Computed values

Crystal, System, Method, Remark, ⁶⁷Zn NQCC (C_Q) [MHz]
am-InGaZnO₄, "Zn atom (bonded to 4 O; 3.45 Å from the defect) at interstitial H (charge -1; as a hydroxyl; nearest metals Ga at 2.6 Å, Zn at 2.6 Å, Zn at 2.7 Å, In at 3.0 Å and Ga at 3.2 Å)", LAK on r2SCAN geometries, "such values missed their lab check; a learned potential made the glass; it may ionize in a larger cell; metals trap two of the electrons, and in HSE06 such forms are almost never as stable as charge +1; includes a lasting rearrangement of the glass", 20.2